First-principles data

Task: estimate the DFT (r2SCAN) result for the La-Zn-Al compound La$_{5}$Zn$_{2}$Al (space group #140).
Answer: average net Bader charge per La atom 0.86 e, average net Bader charge per Zn atom -1.34 e and average net Bader charge per Al atom -1.62 e

Task: estimate the r2SCAN+rVV10 result for C2H6CdCl2N10 (space group P21/c).
Answer: absolute value of eQV_zz/h at the chlorine nucleus 10.9 MHz and highest NQR transition frequency for Cl 5.46 MHz

Task: estimate the r2SCAN+rVV10 shifted to the HSE06 gap result for RbCaI$_{3}$ (rubidium calcium iodide) (space group #63).
Answer: n (E ∥ a, λ = 589 nm) 1.92, n$_{b}$(589 nm) 1.91 and index of refraction for c-polarized light (589 nm) 1.92

Task: estimate the r2SCAN+U result for Na$_{2}$FeOsO$_{6}$ (sodium iron osmium oxide) (space group #12).
Answer: D(E$_{F}$) with spin-orbit interaction 0.23 per eV per atom

Task: estimate the hybrid DFT (HSE06) result for Cs$_{5}$AgSb$_{2}$ (cesium silver antimonide) (space group #166).
Answer: calculated minimum direct energy gap 1.90 eV, calculated E$_{g}$ (with SOC) 1.48 eV and calculated direct band gap with SOC 1.85 eV

Task: estimate the r2SCAN+rVV10 result for K$_{3}$TlIn$_{2}$Br$_{6}$ (potassium thallium indium bromide) (space group #12).
Answer: energy spacing of the two uppermost valence bands 0.00 eV

Task: estimate the r2SCAN+rVV10 result for La$_{3}$CTe (space group #62).
Answer: ħω_p 1.28 eV, root-mean-square Fermi velocity 2.07 ×10⁵ m/s, electrical resistivity times electron MFP 68.6 ×10⁻¹⁶ Ω m², plasma frequency along the direction where it is lowest 0.92 eV, ħω_p (max) 1.44 eV and resistivity–mean free path product along the best axis 54.4 ×10⁻¹⁶ Ω m²

Q: What does r2SCAN+rVV10 give for C$_{16}$H$_{14}$CdN$_{2}$O$_{6}$ (space group #15)?
A: The calculated VBM–CBM gap is 3.0 eV.